Compound; Symmetry; Case; Functional; Remark; Result
WMoS₄; #35; H in an interstitial position (Hᵢ); HSE; -; "transition level above valence band (+1/0) 1.02 eV; transition level below conduction band (+1/0) 0.51 eV; transition level above valence band (0/-1) 1.25 eV; transition level below conduction band (0/-1) 0.29 eV"
HZO; #7; Sr–Mg complex (Sr_Hf–Mg_Hf), long-range-ordered alloy; r²SCAN; "the host may rearrange around Mg_Hf–Sr_Hf(+2); the host may rearrange around Mg_Hf–Sr_Hf(+1)"; transition level above valence band (+2/+1) -0.17 eV
beta-dicalcium silicate (101̄) surface; #14; terminated by 2 O over O, from the bulk band edges; HSE; -; ionization potential 6.9 eV
kesterite Ag₂ZnSiSe₄; -; Se vacancy (V_Se), at the chemical potential limit most favorable to the defect; r²SCAN with HSE06 band edges; -; "formation energy with Fermi level at valence band top (charge +2) 0.65 eV; formation energy with Fermi level at valence band top (charge +1) 1.55 eV; formation energy with Fermi level at valence band top (charge 0) 1.81 eV"